Calculated properties

r2SCAN+rVV10 gives the reaction [C6H6N]* + RuCpEt(CO)2 → [C6H6N]Ru(C5H5)Et(CO)* + CO (RuCpEt(CO)2 = dicarbonyl(cyclopentadienyl)(ethyl)ruthenium) at a full inhibitor layer of aniline (bound by aniline → C6H6N* + ½ H2; 1.9 per nm²) on clean Ru(0001) (surface cell area 1.57 nm²) (remark: not checked against measurements) a transition-state energy relative to the separated reactants of 0.63 eV, a reaction barrier from the adsorbed state of 2.57 eV, a ΔE, separated reactants → adsorbed products of -1.62 eV and a net reaction energy with reactants and products at infinite separation of 0.76 eV. PBE0-D3(BJ) on r2SCAN+rVV10 geometries predicts that the reaction Mg-O + H2O → Mg-OH + H-O of one molecule with one Mg-O bond in amorphous phase of CaMgSi$_{2}$O$_{6}$ (at one 2.02 Å bond picked for a low transition state and for a low product, with the attacked Mg bonded to 5 O, and the leaving O to 1 Si, 1 Mg and 1 Ca at angles of 88° and 118° to the bond) (remark: barely checked against measurements; a learned potential made the glass; other bonds change too; probably about 0.2 eV too low, to judge by coupled cluster on molecules; the search is unsure in glasses with a metal; the attacked bond doesn't fully break; includes a lasting rearrangement of the glass) has a transition-state energy relative to the gas-phase molecule and pristine glass of -0.83 eV. optB88-vdW//r2SCAN+rVV10 gives the reaction Mo(C6H6)2 → Mo(C6H6)* + C6H6 on β-Si$_{3}$N$_{4}$(0001) surface with OH and NH densities of 6.0 and 6.0 nm⁻², respectively (surface cell area 1.50 nm²) (remark: r2SCAN+rVV10 missed its lab check on barriers; a lower path may exist; a structure isn't fully relaxed; from a constrained structure, not a true saddle; the slab has a lower form) a transition-state energy relative to the separated reactants of 1.97 eV. r2SCAN+rVV10 gives the reaction Hf(OtBu)4 → C16H35HfO4* + H* (by C-H scission; Hf(OtBu)4 = tetrakis(tert-butoxo)hafnium) at a full inhibitor layer of aniline (bound by aniline → C6H6N* + ½ H2; 5.4 per nm²), less one molecule per cell, on bare Cu(111) (1.48 nm² cell) (remark: not checked against measurements) a transition-state energy relative to the separated reactants of 2.19 eV, a reaction barrier from the adsorbed state of 3.03 eV, an increase in TS energy caused by the inhibitor, relative to the uninhibited surface, each at its best site of 2.54 eV and a ΔE, separated reactants → adsorbed products of 1.71 eV. ωB97M-V//r2SCAN+rVV10 predicts that the reaction O-H* + CoCp(CO)2 → O-Co(CO)2* + CpH (CoCp(CO)2 = dicarbonyl(cyclopentadienyl)cobalt) on amorphous Al$_{2}$O$_{3}$ with 7.2×10¹⁴ OH/cm² (surface cell area 1.11 nm²) (remark: r2SCAN+rVV10 missed its lab check on barriers; one patch of a glass that a learned potential made; the slab has a lower form) has a transition-state energy relative to the separated reactants of 0.88 eV. HSE06-D3(BJ)//r2SCAN+rVV10 gives the reaction O-H* + HfCl4 → O-HfCl3* + HCl at a full inhibitor layer of acetic acid (bound by AcOH + OH* → C2H3O2* + H2O; 6.7 per nm²), less one molecule per cell, on amorphous HfO$_{2}$ with 6.7×10¹⁴ OH/cm² (surface cell area 1.19 nm²) (remark: not checked against measurements; from a constrained structure, not a true saddle; one patch of a glass that a learned potential made) a transition-state energy relative to the separated reactants of -0.01 eV, a reaction barrier from the adsorbed state of 1.78 eV and an increase in TS energy caused by the inhibitor, relative to the uninhibited surface, each at its best site of 1.75 eV. optB88-vdW//r2SCAN+rVV10 gives the reaction Mo(NtBu)2(NMe2)2 → Mo(NtBu)2(NMe2)* + NMe2* (Mo(NtBu)2(NMe2)2 = bis(tert-butylimido)bis(dimethylamido)molybdenum) at a full inhibitor layer of trimethoxy(propyl)silane (bound by Si(nPr)(OMe)3 → SiC5H13O2* + CH2O* + ½ H2; 2.0 per nm²), less one molecule per cell, on bare Mo(110) (1.54 nm² cell) (remark: not checked against measurements; from a constrained structure, not a true saddle; the inhibitors move aside, over an unknown barrier; the top may be a constrained point on the way into the layer) a transition-state energy relative to the separated reactants of 1.05 eV and an increase in TS energy caused by the inhibitor, relative to the uninhibited surface, each at its best site of 5.07 eV. rev-vdW-DF2//r2SCAN+rVV10 predicts that the reaction O-H* + Hf(MeCp)2Me(OMe) → O-Hf(MeCp)2(OMe)* + CH4 (Hf(MeCp)2Me(OMe) = methoxo(methyl)bis(methylcyclopentadienyl)hafnium) at a full inhibitor layer of (dimethylamino)trimethylsilane (bound by SiMe3(NMe2) + H* → SiC3H9* + C2H7N; 2.8 per nm²) on amorphous SiO2 with 4.1 OH per nm² (1.45 nm² cell) (remark: not checked against measurements; a structure isn't fully relaxed; from a constrained structure, not a true saddle; one patch of a glass that a learned potential made; the slab has a lower form) has a transition-state energy relative to the separated reactants of 3.06 eV, a reaction barrier from the adsorbed state of 3.69 eV and an increase in TS energy caused by the inhibitor, relative to the uninhibited surface, each at its best site of 3.78 eV. optB88-vdW//r2SCAN+rVV10 gives the reaction [C4H7O]* + Mo(CO)6 → [C4H7O]Mo(CO)5* + CO at a full inhibitor layer of butanal (bound by butanal → C4H7O* + ½ H2; 4.0 per nm²) on bare W(110) (1.48 nm² cell) (remark: not checked against measurements; from a constrained structure, not a true saddle) a transition-state energy relative to the separated reactants of 1.45 eV and a reaction barrier from the adsorbed state of 1.97 eV. rev-vdW-DF2//r2SCAN+rVV10 predicts that the reaction Hf(NMe2)4 → C8H23HfN4* + H* (by C-H scission; Hf(NMe2)4 = tetrakis(dimethylamido)hafnium) at a full inhibitor layer of 3-hexyne (bound by hexyne → C6H9* + ½ H2; 3.4 per nm²) on bare Co(0001) (1.47 nm² cell) (remark: not checked against measurements; a higher saddle may lie on the way) has a transition-state energy relative to the separated reactants of 1.59 eV and a reaction barrier from the adsorbed state of 2.25 eV. r2SCAN+rVV10 predicts that the reaction HfCl4 → HfCl3* + Cl* at a full inhibitor layer of butanethiol (bound by BuSH → C4H9S* + H*; 2.5 per nm²) on clean TiC(100) (surface cell area 1.21 nm²) (remark: not checked against measurements; an unconfirmed saddle) has a transition-state energy relative to the separated reactants of -1.57 eV, a reaction barrier from the adsorbed state of 1.00 eV and an increase in TS energy caused by the inhibitor, relative to the uninhibited surface, each at its best site of -0.48 eV. ωB97M-V//r2SCAN+rVV10 gives the reaction SiCl3CH3(g) → SiCl2CH3* + Cl* (dissociative adsorption) at two neighbouring top atoms (bare Si and bare Si) on otherwise H-saturated 4H-SiC(0001) (0.98 nm² supercell) (remark: r2SCAN+rVV10 missed its lab check on barriers; a spin crossing wasn't calculated; its electronic state is in doubt) a transition-state energy relative to the separated reactants of -0.64 eV. optB88-vdW//r2SCAN+rVV10 predicts that the reaction MoCl5 → MoCl4* + Cl* at a full inhibitor layer of bis(dimethylamino)dimethylsilane (bound by SiMe2(NMe2)2 + 2 H* → SiC4H13N* + C2H7N; 2.0 per nm²) on amorphous WO$_{3}$ slab with a surface OH density of 4.1 per nm², modeling the native oxide on tungsten (surface cell area 1.46 nm²) (remark: not checked against measurements; from a constrained structure, not a true saddle; one patch of a glass that a learned potential made; other bonds change too; the reference layer relaxed to a lower form) has a transition-state energy relative to the separated reactants of -0.33 eV and an increase in TS energy caused by the inhibitor, relative to the uninhibited surface, each at its best site of 0.49 eV. rev-vdW-DF2 on r2SCAN+rVV10 geometries gives the reaction Al-O + HF → Al-F + H-O of one molecule with one Al-O bond in amorphous phase of Al$_{2}$SiO$_{5}$ (cleavage of one 1.72 Å bond chosen for a low-lying transition state, between an attacked Al bonded to 4 O and a leaving O bonded to 1 Si and 1 Al with a bond angle of 121°) (remark: barely checked against measurements; a learned potential made the glass; probably about 0.2 eV too low, to judge by coupled cluster on molecules; the search is unsure in glasses with a metal; the attacked bond doesn't fully break) a transition-state energy relative to the gas-phase molecule and pristine glass of -0.42 eV. rev-vdW-DF2 on r2SCAN+rVV10 geometries gives the reaction Hf-N + H2O → Hf-OH + H-N of one molecule with one Hf-N bond in amorphous phase of Hf$_{2}$Si$_{2}$O$_{5}$N$_{2}$ (at one 2.17 Å bond picked as typical, with the attacked Hf bonded to 3 N and 5 O, and the leaving N to 1 Si and 3 Hf at angles of 90°, 109° and 125° to the bond) (remark: barely checked against measurements; a learned potential made the glass; other bonds change too; probably about 0.2 eV too low, to judge by coupled cluster on molecules; the search is unsure in glasses with a metal; the attacked bond doesn't fully break; a higher saddle may lie on the way) a transition-state energy relative to the gas-phase molecule and pristine glass of 0.80 eV and a barrier height from the molecule's lowest-energy configuration adjacent to the bond of 0.88 eV. rev-vdW-DF2//r2SCAN+rVV10 predicts that the reaction O-H* + MoO2Cl2 → O-MoO2Cl* + HCl at a full inhibitor layer of acetic acid (bound by AcOH + OH* → C2H3O2* + H2O; 4.1 per nm²), less one molecule per cell, on amorphous TiO$_{2}$ with 4.1×10¹⁴ OH/cm² (surface cell area 1.46 nm²) (remark: not checked against measurements; one patch of a glass that a learned potential made) has a transition-state energy relative to the separated reactants of -0.15 eV, a reaction barrier from the adsorbed state of 0.62 eV, an increase in TS energy caused by the inhibitor, relative to the uninhibited surface, each at its best site of 0.47 eV, a ΔE, separated reactants → adsorbed products of -0.62 eV and a net reaction energy with reactants and products at infinite separation of -0.36 eV. optB88-vdW//r2SCAN+rVV10 gives the reaction Ru(C6H6)(chd) → Ru(chd)* + C6H6* (Ru(C6H6)(chd) = (benzene)(1,3-cyclohexadiene)ruthenium) at a full inhibitor layer of bis(dimethylamino)dimethylsilane (bound by SiMe2(NMe2)2 → SiC4H12N* + C2H6N*; 1.1 per nm²) on clean TiN(100) (surface cell area 1.78 nm²) (remark: not checked against measurements; an unconfirmed saddle) a transition-state energy relative to the separated reactants of 0.84 eV and an increase in TS energy caused by the inhibitor, relative to the uninhibited surface, each at its best site of 1.82 eV. r2SCAN+rVV10 predicts that the reaction SiH2(g) + NH2* → NH(SiH3)* (insertion in a surface bond) at a surface Ga atom on otherwise H-terminated GaN(0001) (H-covered to 0.75 monolayer, next to an H-covered Ga, 1.05 nm² periodic surface cell) (remark: not checked against measurements; a higher saddle may lie on the way; a structure isn't fully relaxed; the surface rearranged as it relaxed) has a transition-state energy relative to the separated reactants of -0.76 eV. rev-vdW-DF2//r2SCAN+rVV10 predicts that the reaction O-H* + HfCl4 → O-HfCl3* + HCl at a full inhibitor layer of ethanol (bound by EtOH + OH* → C2H5O* + H2O; 5.6 per nm²), less one molecule per cell, on Cu$_{2}$O(100) with 5.6×10¹⁴ cm⁻² bridging OH (copper native oxide model) (surface cell area 1.43 nm²) (remark: not checked against measurements) has a transition-state energy relative to the separated reactants of 0.16 eV, a reaction barrier from the adsorbed state of 0.81 eV, an increase in TS energy caused by the inhibitor, relative to the uninhibited surface, each at its best site of 0.68 eV, a ΔE, separated reactants → adsorbed products of -0.22 eV and a net reaction energy with reactants and products at infinite separation of -0.03 eV. r2SCAN on r2SCAN+rVV10 geometries gives the reaction Si-O + NH3 → Si-NH2 + H-O of one molecule with one Si-O bond in low-k organosilicate glass (SiCOH) with a 1:1 CH3:Si ratio (Si$_{22}$C$_{22}$O$_{33}$H$_{66}$ supercell) (3 typical bonds, averaged) (remark: barely checked against measurements; the glass is a bond-switching model; probably about 0.2 eV too low, to judge by coupled cluster on molecules) a transition-state energy relative to the gas-phase molecule and pristine glass of 1.74 eV and a barrier height from the molecule's lowest-energy configuration adjacent to the bond of 1.68 eV. r2SCAN on r2SCAN+rVV10 geometries gives the reaction La-O + H2O → La-OH + H-O of one molecule with one La-O bond in amorphous phase of La$_{2}$Si$_{2}$O$_{7}$ (at one representative 2.43 Å La–O bond, attacked La coordinated by 8 O, leaving O by 1 Si and 2 La at 108° and 157° to that bond) (remark: barely checked against measurements; a learned potential made the glass; other bonds change too; probably about 0.2 eV too low, to judge by coupled cluster on molecules; the search is unsure in glasses with a metal) a transition-state energy relative to the gas-phase molecule and pristine glass of 0.36 eV and a barrier height from the molecule's lowest-energy configuration adjacent to the bond of 0.18 eV. rev-vdW-DF2//r2SCAN+rVV10 gives the reaction O-H* + MoCl5 → O-MoCl4* + HCl at a full inhibitor layer of butanethiol (bound by BuSH + OH* → C4H9S* + H2O; 3.0 per nm²) on hydroxylated monoclinic ZrO2(-111), with 4.5 bridging OH per nm² (1.33 nm² cell) (remark: not checked against measurements; from a constrained structure, not a true saddle) a transition-state energy relative to the separated reactants of -0.34 eV, a reaction barrier from the adsorbed state of 1.75 eV and an increase in TS energy caused by the inhibitor, relative to the uninhibited surface, each at its best site of 1.36 eV. rev-vdW-DF2//r2SCAN+rVV10 gives the reaction MoCl5 → MoCl4* + Cl* at a full inhibitor layer of acetic acid (bound by AcOH + OH* → C2H3O2* + H2O; 3.8 per nm²), less one molecule per cell, on Ru(0001) surface covered by disordered RuO$_{2}$ with 3.8 OH/nm² (Ru native-oxide model) (surface cell area 1.57 nm²) (remark: not checked against measurements; its electronic state is in doubt; one patch of a glass that a learned potential made; the reference layer relaxed to a lower form) a transition-state energy relative to the separated reactants of -1.24 eV, a reaction barrier from the adsorbed state of 0.37 eV, an increase in TS energy caused by the inhibitor, relative to the uninhibited surface, each at its best site of 0.51 eV and a ΔE, separated reactants → adsorbed products of -1.56 eV. PBE0-D3(BJ) on r2SCAN+rVV10 geometries gives the reaction P-O + HF → P-F + H-O of one molecule with one P-O bond in Si$_{28}$B$_{6}$P$_{4}$O$_{75}$ glass (a borophosphosilicate with Si, B and P in the atomic proportions 14:3:2) (at one 1.56 Å bond chosen for a low-energy saddle point, where the P under attack has 4 O neighbours and the leaving O has 1 P and 1 Si, its other bond lying at 147° to this one) (remark: barely checked against measurements; the glass is a bond-switching model; other bonds change too; probably about 0.2 eV too low, to judge by coupled cluster on molecules; the highest of 3 saddles; the H passes by way of another atom; a higher saddle may lie on the way) a transition-state energy relative to the gas-phase molecule and pristine glass of 0.50 eV and a barrier height from the molecule's lowest-energy configuration adjacent to the bond of 0.77 eV. PBE0-D3(BJ) on r2SCAN+rVV10 geometries predicts that the reaction Si-CH3 + HCl → Si-Cl + CH4 of one molecule with one Si-CH3 bond in a-SiC:H with 42 at.% H (modeled as Si$_{40}$C$_{44}$H$_{60}$) (at one 1.87 Å bond picked for a low transition state, with the attacked Si bonded to 1 H and 3 C, and the leaving C to 3 H and 1 Si at angles of 107°, 112° and 114° to the bond) (remark: barely checked against measurements; the glass is a bond-switching model; probably about 0.2 eV too low, to judge by coupled cluster on molecules) has a transition-state energy relative to the gas-phase molecule and pristine glass of 0.98 eV and a barrier height from the molecule's lowest-energy configuration adjacent to the bond of 1.06 eV. HSE06-D3(BJ)//r2SCAN+rVV10 gives the reaction MoOF4 → MoOF3* + F* on amorphous Ta$_{2}$O$_{5}$ with 4.7×10¹⁴ OH/cm² (surface cell area 1.27 nm²) (remark: r2SCAN+rVV10 missed its lab check on barriers; one patch of a glass that a learned potential made; the slab has a lower form) a transition-state energy relative to the separated reactants of -1.10 eV. r2SCAN on r2SCAN+rVV10 geometries predicts that the reaction Si-CH3 + CH3OH → Si-OCH3 + CH4 of one molecule with one Si-CH3 bond in Si$_{27}$C$_{18}$O$_{45}$H$_{54}$ supercell representing low-k OSG (SiCOH) with 2 terminal methyls per 3 Si (one bond chosen as representative, 1.83 Å long, coordination 3 O + 1 C at the attacked Si and 3 H + 1 Si at the leaving C, angles to the bond at that C 109°, 111°, 112°) (remark: barely checked against measurements; the glass is a bond-switching model; probably about 0.2 eV too low, to judge by coupled cluster on molecules) has a transition-state energy relative to the gas-phase molecule and pristine glass of 2.05 eV and a barrier height from the molecule's lowest-energy configuration adjacent to the bond of 2.20 eV.